r2SCAN run on monoclinic In2YNa3O6 (No. 12) finished: conduction-band effective mass = 0.36 m0
r2SCAN run on orthorhombic RuCo (No. 51) finished: magnetic moment = 0.00 μB per atom
HSE06 run on triclinic C18H8B2N4O4 (No. 2) finished: calculated Eg = 1.08 eV
HSE06 run on C8H10CoN4O6S2 (P-1) finished: calculated direct gap Eg^dir = 3.79 eV